Compound	System	Functional	Remark	Isotropic ²⁹Si hyperfine coupling a [MHz]	Axial ²⁹Si hyperfine coupling b (A∥ = a + 2b) [MHz]
Si	Cd interstitial (Cd_i), charge +1, spin 1/2, about Td symmetry, nucleus: Si with 4 Si at 2.34 to 2.47 Å and 1 Cd at 2.54 Å, 2.54 Å from the atom with the most spin, mean of 4 alike	DFT-HSE06	this charge is never the stable one; probably depends on the cell's size; the isotropic part lacks core polarization	-57.6	0.97